Calculated properties

At the r2SCAN+rVV10 shifted to the HSE06 gap level, AgPSe$_{3}$ (C2/m, no. 12) shows a n (λ = 589 nm, E at 25° to a) of 3.33, a n$_{b}$(589 nm) of 3.69 and a refractive index (589 nm, 63° from c) of 4.17.